Computed values

When Al₇ZnEu₂ in P4mm is calculated with r2SCAN, the mean Bader charge (Al) is -0.02 e. We ran r²SCAN+rVV10 on BiAs in R3m and found that its formation energy is -0.04 eV/atom. When MoW₃Se₈ in P6̄m2 is calculated with r²SCAN + SOC (remark: The undoped crystal's own electrons and holes change the coefficient by 10 μV/K or more up to 10¹⁸ per cm³ at 900 K, and the second set's often at heavier doping and lower temperature too. Those values hang on the gap, and on giving electrons and holes the same relaxation time. r2SCAN usually makes a gap too narrow. HSE06 gives these bands a gap of 1.31 eV), the undoped Seebeck coefficient (c, 600 K) is -343 μV/K and the undoped Seebeck coefficient (c, 900 K) is -169 μV/K. We ran r²SCAN with HSE06 band edges on Si_{B} in calcite-type InBO₃ (in the growth that favours it most) (remark: further charges may be stable) and found that its formation energy with Fermi level in mid gap is 1.25 eV.